{"formula": "Cd5PbS5Te", "sg": "P3m1", "xc": "DFT-HSE06", "average electron effective mass [m₀]": 0.27}
{"formula": "Mg2ScPd9", "sg": "R-3m", "xc": "MACE-MPA-0 (machine-learned potential)", "lowest q = 0 optical phonon frequency ν_opt (minus sign if imaginary) [cm-1]": -59.91}
{"formula": "La3RuGa", "sg": "Fmmm", "xc": "PET-OMat-S (machine-learned potential)", "average volume per atom [Å³ per atom]": 26.8}
{"formula": "Mg3Cd3S4Se2", "sg": "P3m1", "case": "-1.5% biaxial strain in the (0001) plane", "xc": "DFT-PBEsol", "average electron effective mass [m₀]": 0.17}
{"formula": "IrAg2Cu2Al5", "sg": "Cm", "xc": "r2SCAN+rVV10", "E_form [eV/atom]": -0.27}
{"formula": "Cs2Te5", "sg": "C2/m", "xc": "DFT-r2SCAN", "E_form [eV/atom]": -0.69}
{"formula": "CuGaSi2O6", "sg": "R3", "case": "-2% biaxial strain in the (0001) plane", "xc": "DFT-r2SCAN", "average electron effective mass [m₀]": 0.38}
{"formula": "YAgTe2", "sg": "C2/m", "xc": "DFT-PBEsol", "bulk modulus B [GPa]": 38}
{"formula": "SrCaFeH6", "sg": "F-43m", "xc": "DFT-PBEsol", "average volume per atom [Å³ per atom]": 10.2}
{"formula": "Cs2SnBr4I2", "sg": "I4/mmm", "xc": "DFT-PBEsol", "remark": "without LO-TO splitting", "highest phonon wavenumber at q = 0 (without LO–TO splitting) [cm-1]": 199}
{"formula": "RuTi2O6", "sg": "P312", "case": "-0.75% biaxial strain in the (0001) plane", "xc": "DFT-r2SCAN", "magnetic moment [Bohr magnetons per atom]": 0.22}
{"formula": "BaSrSbCl", "sg": "R3m", "xc": "DFT-r2SCAN", "C13 [GPa]": 16.25, "C33 [GPa]": 24.53, "C44 [GPa]": 13.27, "Poisson's ratio (Hill)": 0.300, "longitudinal sound velocity vl (polycrystalline) [km s⁻¹]": 2.976, "transverse elastic wave velocity in the polycrystal [km s⁻¹]": 1.592}
{"formula": "BeZnHg3Te5", "sg": "Pm", "case": "-3% biaxial strain in the (001) plane", "xc": "DFT-r2SCAN", "calculated VBM–CBM gap [eV]": 0.25}
{"formula": "ZrIrSi", "sg": "Pnma", "xc": "MACE-MPA-0 (machine-learned potential)", "bulk modulus B [GPa]": 191}
{"formula": "LaAu4In2", "sg": "I4/mmm", "xc": "N12", "average volume per atom [Å³ per atom]": 20.9}
{"formula": "Ba2BiTaO6", "sg": "R-3", "case": "at 6 GPa", "xc": "DFT-HSE06", "length of lattice vector a [Å]": 6.011, "cell length c [Å]": 14.44, "ρ [g/cm^3]": 8.387, "average nearest-neighbour interatomic distance [Å]": 2.147, "distance from oxygen to the closest atom in its first coordination shell [Å]": 1.978, "largest O–ligand distance in the first coordination shell [Å]": 1.978}